formula; symmetry; case; theory; remark; substitutional energy [eV]
Au₃Ag₇Zn; P3; Cu_Au, 1 out of 9; BEEF-vdW; doubtful: it includes the strain energy of another functional's geometry; 0.35